Calculated properties

With vdW-DF-cx, we obtain for NaSmS₂ (R-3m) a volume of 23 Å³ per atom. Calculations on NiMn₂SbO₆ (P1) with r2SCAN+rVV10 yield a mass per unit volume of 5.97 g cm⁻³, an energy above the convex hull of competing phases of 61 meV atom⁻¹ and a cohesive energy of 4.91 eV/atom.